Computed values

inward diffusion of O at the Mo/Si-terminated tetragonal MoSi2(110) surface, 1.9 O atoms/nm², from its most stable site up to 2.15 Å deep to that 2.15 to 4.3 Å deep by BEEF-vdW + harmonic transition-state theory on rescaled rev-vdW-DF2 geometries and vibrations (remark: not checked against measurements; a host atom moved far off its site) => decadic logarithm of the 200 °C rate coefficient in s⁻¹ -14.8, decadic logarithm of the 300 °C rate coefficient in s⁻¹ -10.0, decadic logarithm of the 400 °C rate coefficient in s⁻¹ -6.6
amorphous mixed oxide of indium, gallium and zinc in the atomic proportions 10:1:1, O atom (bonded to 4 In; 2.84 Å from the defect) at an O vacancy with one H 3.1 Å away (charge -1; as H on metal; the missing O was bonded to 4 In; the metals nearest to the vacant site are In at 1.7 Å, In at 1.9 Å, In at 2.2 Å, In at 3.1 Å and In at 3.7 Å) by r²SCAN (remark: such values missed their lab check; a learned potential made the glass; it may ionize in a larger cell; metals trap two of the electrons, and in HSE06 such forms are almost never as stable as charge +1) => ¹⁷O quadrupolar coupling constant C_Q -1.37 MHz, electric field gradient asymmetry parameter 0.41